full-Heusler Fe₂TiSi, (110) slab | HSE06, as a correction to r2SCAN+rVV10 | HSE06 ionisation potential (IP): 4.67 eV | HSE06 electron affinity: 2.74 eV
Cu₂GaAlSe₄ (I-4), (101) slab | HSE06, as a correction to r2SCAN+rVV10 | HSE06 ionisation potential (IP): 5.75 eV | HSE06 electron affinity of the most stable surface: 3.77 eV
Mg2GeO4 (Fd-3m), (100) surface, atoms: as cut | HSE06, as a correction to r2SCAN+rVV10 | HSE06 ionisation potential (IP): 8.30 eV | HSE06 electron affinity: 3.02 eV
Li₂NbOF₅ (Cm), (010) slab, atoms: as cut, against: InP | HSE06, as a correction to r2SCAN+rVV10 | HSE06 ionisation potential (IP): 8.53 eV | HSE06 electron affinity: 2.43 eV
SiTeS (P2₁/c), (100) slab | HSE06, as a correction to r2SCAN+rVV10 | HSE06 ionisation potential (IP): 6.04 eV | HSE06 electron affinity: 3.38 eV
Hg5Br2 (C2/c), (20-1) surface | HSE06, as a correction to r2SCAN+rVV10 | HSE06 ionisation potential (IP): 5.29 eV | HSE06 electron affinity: 4.31 eV
CuAlTe2 (I-42d), (110) surface, atoms: as cut | HSE06, as a correction to r2SCAN+rVV10 | HSE06 ionisation potential (IP): 5.09 eV | HSE06 electron affinity: 2.83 eV
stannite-type CuZn₂GaSe₄, (110) slab | HSE06, as a correction to r2SCAN+rVV10 | HSE06 ionisation potential (IP): 5.87 eV | HSE06 electron affinity: 4.02 eV
K₂GeAs₂ (Ibam), (010) slab | HSE06, as a correction to r2SCAN+rVV10 | HSE06 ionisation potential (IP): 3.25 eV | HSE06 electron affinity of the most stable surface: 1.65 eV
ZnAl₂GeN₄ (Pmn2₁), (010) slab, atoms: as cut | HSE06, as a correction to r2SCAN | HSE06 ionisation potential (IP): 6.74 eV | HSE06 electron affinity: 2.29 eV
high-temperature hexagonal BaAl₂O₄, (0001) slab | HSE06, as a correction to r2SCAN+rVV10 (remark: from the mean of two faces 1.0 eV apart; about 0.4 eV more on a face of like energy) | HSE06 ionisation potential (IP): 6.60 eV | HSE06 electron affinity: 0.97 eV
delafossite AgInO₂, (01-12) slab | HSE06, as a correction to r2SCAN+rVV10 | HSE06 ionisation potential (IP): 6.24 eV | HSE06 electron affinity of the most stable surface: 4.54 eV
Y3TaO7 (C2221), (011) surface | HSE06, as a correction to r2SCAN+rVV10 | HSE06 ionisation potential (IP): 7.23 eV | HSE06 electron affinity: 2.05 eV
HgGa4Sb4Te (R3m), (11-20) surface | HSE06, as a correction to r2SCAN+rVV10 | HSE06 ionisation potential (IP): 4.76 eV | HSE06 electron affinity of the most stable surface: 3.97 eV
CsDyS2 (R-3m), (10-14) surface | HSE06, as a correction to r2SCAN+rVV10 (remark: 4f levels left out) | HSE06 ionisation potential (IP): 4.98 eV | HSE06 electron affinity of the most stable surface: 1.99 eV
K₂ReF₈ (Pnma), (011) slab | HSE06, as a correction to r2SCAN+rVV10 (remark: about 1.5 eV more on a face of like energy) | HSE06 ionisation potential (IP): 6.89 eV | HSE06 electron affinity of the most stable surface: 3.65 eV
Cr2TeO6 (P42/mnm), (110) surface | HSE06, as a correction to r2SCAN+U+rVV10 | HSE06 ionisation potential (IP): 8.21 eV | HSE06 electron affinity of the most stable surface: 4.70 eV
ZnAl2O4 spinel (Fd-3m), (100) surface | HSE06, as a correction to r2SCAN+rVV10 | HSE06 ionisation potential (IP): 7.31 eV | HSE06 electron affinity: 1.26 eV
BiO₂ (C2/c), (111) slab | HSE06, as a correction to r2SCAN+rVV10 (remark: a learned potential puts a cut that couldn't be used 0.07 J/m² lower) | HSE06 ionisation potential (IP): 8.27 eV | HSE06 electron affinity: 5.69 eV
K₂HfO₃ (P6₃/mcm), (11-20) slab | HSE06, as a correction to r2SCAN+rVV10 | HSE06 ionisation potential (IP): 4.62 eV | HSE06 electron affinity of the most stable surface: -1.30 eV
CdAs₂ (I4₁22), (110) slab | HSE06, as a correction to r2SCAN+rVV10 (remark: about 0.7 eV more on a face of like energy) | HSE06 ionisation potential (IP): 4.51 eV | HSE06 electron affinity of the most stable surface: 3.58 eV
K₂Sn₂O₃ (R-3m), (0001) slab | HSE06, as a correction to r2SCAN+rVV10 (remark: the crystal distorts in a learned potential) | HSE06 ionisation potential (IP): 2.68 eV | HSE06 electron affinity: 1.13 eV
Cs₂CuNbSe₄ (Fddd), (001) slab | HSE06, as a correction to r2SCAN+rVV10 | HSE06 ionisation potential (IP): 4.77 eV | HSE06 electron affinity of the most stable surface: 2.23 eV
tetragonal NaTaO₃ (P4/mbm), (100) slab | HSE06, as a correction to r2SCAN+rVV10 (remark: about 0.3 eV less on a face of like energy; a learned potential puts a cut that couldn't be used 0.14 J/m² lower) | HSE06 ionisation potential (IP): 7.72 eV | HSE06 electron affinity: 3.91 eV
Cu2MgSiTe4 (I-42m), (001) surface | HSE06, as a correction to r2SCAN+rVV10 | HSE06 ionisation potential (IP): 5.05 eV | HSE06 electron affinity of the most stable surface: 3.50 eV
In7AlSb8 (F-43m), (110) surface | HSE06, as a correction to r2SCAN+rVV10 | HSE06 ionisation potential (IP): 4.85 eV | HSE06 electron affinity of the most stable surface: 4.00 eV
NaGaGeS4 (I-4), (110) surface, atoms: as cut | HSE06, as a correction to r2SCAN+rVV10 (remark: from the mean of two faces 0.7 eV apart) | HSE06 ionisation potential (IP): 6.92 eV | HSE06 electron affinity: 2.98 eV
Ag₂BeSiTe₄ (I-4), (102) slab | HSE06, as a correction to r2SCAN+rVV10 | HSE06 ionisation potential (IP): 5.58 eV | HSE06 electron affinity of the most stable surface: 3.88 eV
Al₂WO₆ (P4₂/mnm), (110) slab | HSE06, as a correction to r2SCAN+rVV10 | HSE06 ionisation potential (IP): 8.79 eV | HSE06 electron affinity of the most stable surface: 5.74 eV
Mg3MoO6 (R3), (11-20) surface | HSE06, as a correction to r2SCAN+rVV10 (remark: from the mean of two faces 0.3 eV apart; a learned potential puts a cut that couldn't be used 0.39 J/m² lower) | HSE06 ionisation potential (IP): 8.53 eV | HSE06 electron affinity: 4.67 eV
As8Te3S9 (P-1), (001) surface | HSE06, as a correction to r2SCAN+rVV10 | HSE06 ionisation potential (IP): 5.36 eV | HSE06 electron affinity: 4.33 eV
Ba3Sb2O (Pbam), (120) surface | HSE06, as a correction to r2SCAN+rVV10 | HSE06 ionisation potential (IP): 3.41 eV | HSE06 electron affinity: 2.46 eV